MnLuF<sub>7</sub> (No. 11)
functional: r2SCAN+U
Mn quadrupolar coupling constant C<sub>Q</sub> (absolute value): 19.1 MHz
highest Mn NQR frequency: 5.71 MHz

NaLiMgSn (F-43m)
functional: r2SCAN
E<sub>hull</sub>: 11 meV/atom
atomisation energy per atom: 2.24 eV atom⁻¹
crystal density: 3.34 g cm⁻³
formation energy per atom including spin-orbit coupling: -0.331 eV atom⁻¹

Zr6MoIr5 (Cmmm)
functional: r2SCAN
Fermi-level DOS projected onto Zr 4d orbitals (per eV per Zr atom): 0.48
Fermi-level DOS projected onto Mo 4d orbitals (per eV per Mo atom): 0.24
Fermi-level DOS projected onto Ir 5d orbitals (per eV per Ir atom): 0.51

Al<sub>2</sub>Sc<sub>2</sub>Y (No. 63)
functional: r2SCAN
colour parameter L*: 80
colour parameter a*: -1
CIELAB b*: 4
chroma in the CIE L*a*b* colour space: 4